Simulation summary

Task: estimate the r²SCAN ΔSCF on r²SCAN+rVV10 geometries result for an O atom (in HIOSb; bonded to H and Sb; accepting an H bond from O, donating an H bond to O) of the adsorbed product of the step O-SbI2* + H2O → O-SbI(OH)* + HI (earlier: SbI3 binds at O-H and loses I as HI) on SiO2(101) (α-cristobalite, single SiOH: 4.9 nm⁻²) (coverage 0.61 per nm²) (remark: its lab check passed, but had no case like this; the product may have lower forms).
Answer: initial-state part of BE(O 1s) − BE(substrate O 1s) 0.22 eV

Q: What does PBEsol ΔSCF on HSE06 geometries give for an O atom (bonded to 1 W at 1.77 Å and 1 In at 2.19 Å with an angle of 147°; bonded to the added W; 0.6 Å into the bixbyite In2O3 from the interface) at W on In's site with added H (charge +3; spin moment 1 μB; at the interface) in a stack of a-Al2O3/bixbyite In2O3(001) (remark: atoms' shifts narrowly missed their lab check; one small model of the interface; includes a wider rearrangement of the stack)?
A: The initial-state part of the O 1s shift (relative to the mean line inside the bixbyite In2O3 without the defect) is 1.92 eV and the final-state (screening) part of the O 1s shift (relative to the mean line inside the bixbyite In2O3 without the defect) is -0.02 eV.

Task: estimate the r²SCAN ΔSCF on r²SCAN+rVV10 geometries result for an O atom (in C12H10Co2O6; bonded to C, and to Hf of the surface; O-C 1.25 Å, O-surface Hf 2.14 Å) of reacted dicobalt hexacarbonyl tert-butylacetylene (rearranged) on clean monoclinic HfO2(-111) slab (coverage 0.76 per nm²) (remark: not checked against measurements; other products may be lower).
Answer: initial-state part of the O 1s shift (relative to O bonded to C in gaseous CCTBA) -0.95 eV

Task: estimate the r²SCAN ΔSCF on r²SCAN+rVV10 geometries result for a surface O atom (bonded to 3 La, and to C of the adsorbate; 0.4 Å above the adsorbate-free surface's top heavy atom) beside intact adsorbed hexafluoroacetylacetone (enol) on bare hexagonal La2O3(0001) (coverage 0.83 per nm²) (remark: its lab check passed, but had no case like this; the substrate's O line converged slowly).
Answer: initial-state part of BE(O 1s) − BE(substrate O 1s) 1.63 eV

Task: estimate the PBEsol ΔSCF on HSE06+D3(BJ) geometries result for an O atom (bonded to 2 Hf at 1.92 to 1.98 Å with an angle of 116°; 2.4 Å from the defect's centre; 1.2 Å into the amorphous HfO2 from the interface) at an O vacancy (charge +1; spin moment 1 μB; 3.2 Å into the amorphous HfO2 from the interface) in a stack of amorphous HfO2/monolayer WS2 stack (remark: atoms' shifts narrowly missed their lab check; one small model of the interface).
Answer: initial-state part of ΔEB(O 1s) w.r.t. the mean EB of interior sites in amorphous HfO2 with the defect absent -0.18 eV and final-state contribution to the O 1s core-level shift relative to the mean line inside defect-free amorphous HfO2 -0.26 eV

Q: What does r²SCAN ΔSCF on r²SCAN+rVV10 geometries give for a surface O atom (bonded to O and 2 In; 1.2 Å below the adsorbate-free surface's top heavy atom) beside reacted F2 (split into 2 × F (on In)) on clean (111) facet of bixbyite-structured In2O3 (coverage 0.56 per nm²) (remark: its lab check passed, but had no case like this; other products may be lower)?
A: The initial-state part of BE(O 1s) − BE(substrate O 1s) is 2.06 eV.

Task: estimate the r²SCAN ΔSCF on r²SCAN+rVV10 geometries result for a surface O atom (bonded to H, and to O of the adsorbate; 0.2 Å above the adsorbate-free surface's top heavy atom) beside reacted atomic O (turned into HO2 (with OH from the slab, on Ga)) on hydroxylated β-Ga2O3(010) at a terminal OH coverage of 5.8 nm⁻² and a bridging OH coverage of 5.8 nm⁻² (coverage 0.73 per nm²) (remark: its lab check passed, but had no case like this; other products may be lower).
Answer: initial-state part of BE(O 1s) − BE(substrate O 1s) 1.96 eV

Q: What does PBEsol ΔSCF on HSE06 geometries give for an O atom (bonded to 2 Si at 1.62 to 1.65 Å with an angle of 168°; 4.4 Å from the defect's centre; 0.5 Å into the amorphous Si4O5N2 from the interface) at an O vacancy with added H (charge 0; spin moment 1 μB; 0.3 Å into the amorphous Si4O5N2 from the interface) in a stack of Si4O5N2 on (001) silicon (remark: atoms' shifts narrowly missed their lab check; one small model of the interface)?
A: The initial-state part of ΔEB(O 1s) w.r.t. the mean EB of interior sites in amorphous Si4O5N2 with the defect absent is 0.06 eV and the final-state contribution to the O 1s core-level shift relative to the mean line inside defect-free amorphous Si4O5N2 is -0.86 eV.

Task: estimate the PBEsol ΔSCF on HSE06 geometries result for an O atom (bonded to 1 Al at 1.76 Å, 1 Zn at 2.00 Å and 1 In at 2.11 Å; 2.4 Å from the defect's centre; 1.8 Å into the amorphous InGa3Zn2O8 from the interface) at N on O's site with added H (charge +4; spin moment 2 μB; 0.4 Å into the amorphous InGa3Zn2O8 from the interface) in a stack of amorphous Al2O3/amorphous InGa3Zn2O8 heterostructure (remark: atoms' shifts narrowly missed their lab check; one small model of the interface; includes a wider rearrangement of the stack; an unsure alignment).
Answer: initial-state O 1s binding energy shift relative to the same atom in the defect-free structure 0.81 eV and final-state component of the O 1s CLS vs. the same atom in the defect-free cell -0.15 eV

Q: What does PBEsol ΔSCF on HSE06 geometries give for an O atom (bonded to 2 Si at 1.61 to 1.65 Å with an angle of 138°; 3.3 Å from the defect's centre; 0.4 Å into the amorphous SiO2 from the interface) at a Si dangling bond (backed by three Si, a centre of the Pb family) (charge 0; spin moment 1 μB; 1.0 Å into the Si0.75Ge0.25 from the interface) in a stack of SiO2 on Si0.75Ge0.25(110) strained to Si (remark: atoms' shifts narrowly missed their lab check; one small model of the interface)?
A: The initial-state part of ΔEB(O 1s) w.r.t. the mean EB of interior sites in amorphous SiO2 with the defect absent is 0.05 eV and the final-state contribution to the O 1s core-level shift relative to the mean line inside defect-free amorphous SiO2 is -1.07 eV.

Task: estimate the r²SCAN ΔSCF on r²SCAN+rVV10 geometries result for an O atom (in HO2; bonded to H and O, and to Ti of the surface; donating an H bond to O) of the adsorbed product of the step OH* + H2O2 → OOH* + H2O on hydroxylated anatase TiO2(001) surface (4.7 terminal OH/nm²) (coverage 0.78 per nm²) (remark: not checked against measurements; the real surface's full reconstruction is left out; the product may have lower forms).
Answer: initial-state O 1s core-level shift vs. O bonded to H and O in gas-phase H2O2 1.41 eV

Q: What does r²SCAN ΔSCF on r²SCAN+rVV10 geometries give for an O atom (in O2; bonded to O; accepting an H bond from N) of reacted O3 (split into O2 (on Si) and H2NO (with NH2 from the slab, with no bond to the surface)) on a-Si2N2O whose surface holds 1.7 NH2, 3.4 OH and 3.4 NH per nm² (coverage 0.85 per nm²) (remark: its lab check passed, but had no case like this; one small patch, and a learned potential made the glass; the surface is metastable, as it has a lower form; other products may be lower)?
A: The initial-state part of BE(O 1s) − BE(substrate O 1s) is 1.33 eV.